We ran r2SCAN meta-GGA on Nb2NiRu (Pmma) (4 + 4 superlattice) and found that its electronic DOS in a window of about ±0.4 eV centered on the Fermi energy is 0.986 states/eV per atom.